Simulation summary

We ran DD-RSH-CAM on the point defect Mn_Pb in B1 PbSe and found that its distance from the Mn atom to its nearest neighbour, Se (charge 0) is 2.76 Å and its displacement of the Mn atom from the lattice site (charge 0) is 0.03 Å.